Simulation summary

short-circuited Co(0001)/wurtzite Al0.75Sc0.25N(0001)/Co(0001) capacitor, 8 cation planes thick, ordered alloy with zigzag chains of the rarer cation, hcp Co strained to fit the film, abrupt single-domain model, at the interface that the polarization points away from; r2SCAN+rVV10 (remark: not checked against measurements; an electrode reconstructed); interlayer spacing between the last cation layer of the film and the first electrode layer 2.43 Å; buckling of the first electrode layer 0.32 Å; Q_Bader/A of the electrode's nearer half 2.99 e/nm²; mean magnetic moment in the electrode's first plane 1.84 μB; average net Bader charge of the outermost N in the film -2.01 e; maximum height of the film's N atoms above its outermost cation plane 0.74 Å
a shorted capacitor of wurtzite Al0.67Sc0.33N (0001) between W(110) electrodes, 6 cation planes thick, ordered alloy with zigzag chains of the rarer cation, bcc W strained to fit the film, abrupt single-domain model, at the interface that the polarization points away from; r2SCAN+rVV10 (remark: not checked against measurements); interlayer spacing between the last cation layer of the film and the first electrode layer 2.57 Å; buckling of the first electrode layer 0.25 Å; Q_Bader/A of the electrode's nearer half 3.36 e/nm²; average net Bader charge of the outermost N in the film -2.00 e; maximum height of the film's N atoms above its outermost cation plane 0.91 Å
short-circuited RuO2(100)/ZrO2(001)/RuO2(100) capacitor with a polar Pca2_1 film and O-terminated electrodes, 8 cation planes thick, rutile RuO2 strained to fit the film, abrupt single-domain model, polarization counted from cubic fluorite, polarity named as it started, at the interface that the polarization points away from; r2SCAN+rVV10 (remark: not checked against measurements; the film's middle turned into the tetragonal phase; an electrode reconstructed; the film reconstructed here); interlayer spacing between the last cation layer of the film and the first electrode layer 1.68 Å; buckling of the first electrode layer 0.37 Å; Q_Bader/A of the electrode's nearer half -1.24 e/nm²; average net Bader charge of the outermost O in the film -1.13 e; maximum height of the film's O atoms above its outermost cation plane 1.12 Å
a shorted capacitor of polar (Pca21) ZrO2 (111) between Ti(0001) electrodes, 6 cation planes thick, hcp Ti strained to fit the film, single domain, polarization counted from cubic fluorite, at the interface that the polarization points toward; r2SCAN+rVV10 (remark: not checked against measurements; the electrode is strained by up to 7.4%; an electrode reconstructed; an interface reacted); interlayer spacing between the last cation layer of the film and the first electrode layer 2.65 Å; buckling of the first electrode layer 1.22 Å; Q_Bader/A of the electrode's nearer half 4.90 e/nm²; average net Bader charge of the outermost O in the film -1.41 e; maximum height of the film's O atoms above its outermost cation plane 2.65 Å